SevenNet-0 (machine-learned potential) run on Li2VFeS4 (C2/m, monoclinic) finished: average volume per atom = 15 Å3/atom
SevenNet-l3i5 (machine-learned potential) run on Sn2Zn3O5 (Imm2, orthorhombic) finished: K_0 = 73 GPa
DFT-PBE run on AuInSe2 (P3m1, trigonal) finished: DOS within ~0.2 eV of E_F = 0.194 states/eV per atom, mean carrier speed at the Fermi energy = 3.213 10⁵ m/s
vdW-DF2 run on ordered Ga0.5Al0.5N (P3m1, trigonal), under biaxial strain of +1.5% in the (0001) plane finished: computed E_g^dir = 2.854 eV
MACE-MPA-0+D3(BJ) (machine-learned potential) run on ordered Sn0.5Si0.5O2 (P63mc, hexagonal) (remark: without LO-TO splitting) finished: highest-frequency Γ mode without LO–TO splitting = 1097 cm^-1
DFT (r2SCAN) run on Ba4PdO6 (R-3c), +0.8% biaxial strain in the (10-10) plane finished: harmonic average of the effective mass of holes over crystal directions = 1.392 m_0, strain energy = 0.888 meV per atom, avg. in-plane stress (+ = tension) = 1.236 GPa
PET-MAD-S 1.6 (machine-learned potential) run on Ti5C2N3 (R-3m, rhombohedral) finished: enthalpy of formation = -1.7 eV per atom
DFT (r2SCAN) run on Y2GeSiO7 (Cm), +1.5% uniaxial strain along [001] finished: longest Ge–neighbour distance in the first coordination sphere = 1.754 Å, ⟨ε_⊥⟩ = -0.502 %
DFT (r2SCAN) run on CdPSe3, 2D sheet, isotropic in-plane strain of +4% finished: electron affinity = 4.7 eV
SevenNet-0 (machine-learned potential) run on Ba3ZrTi2O9 (Pmm2, orthorhombic), under biaxial strain of +2.4% in the (001) plane finished: strain energy = 13.32 meV per atom, avg. in-plane stress (+ = tension) = 6.099 GPa
DFT (r2SCAN) run on ordered Si0.5Ge0.25Sn0.25 (P-4m2, tetragonal) finished: average volume per atom = 24 Å3/atom
r2SCAN+rVV10 run on YGa2N3 (P-3m1, trigonal), keeping the YSc2N3 lattice (remark: without LO-TO splitting) finished: highest-frequency Γ mode without LO–TO splitting = 559 cm^-1
hybrid DFT (HSE06) run on ScBiAl2O6 (R3, rhombohedral) finished: computed electronic band gap = 3.8 eV
PET-OMAD-S (machine-learned potential) run on Cu2AgZn (Fm-3m, cubic) (remark: without LO-TO splitting) finished: highest-frequency Γ mode without LO–TO splitting = 206 cm^-1
DFT-PBEsol run on Co2PdFe (P21/m, monoclinic), under biaxial strain of -0.75% in the (001) plane finished: longest Fe–neighbour distance in the first coordination sphere = 2.642 Å, relative change in the (001) interplanar spacing = 1.275 %
DFT (r2SCAN) run on ordered Si2.5Ge0.5N4 (Cc, monoclinic), (001)-plane biaxial strain: +2%, cell clamped out of plane finished: harmonic average of the effective mass of holes over crystal directions = 1.354 m_0, avg. in-plane stress (+ = tension) = 10.44 GPa